B2GP-PLYP-D3(BJ)//ωB97X-D3(BJ) run on removal of CO from gaseous Mo(CO)4(NH3) to leave Mo(CO)3(NH3) (remark: not checked against measurements) finished: bond dissociation energy at 0 K = 1.62 eV